Calculated properties

We ran ωB97X-D3(BJ) on gaseous CdF (name: cadmium monofluoride) and found that its Cd–F separation is 2.000 Å.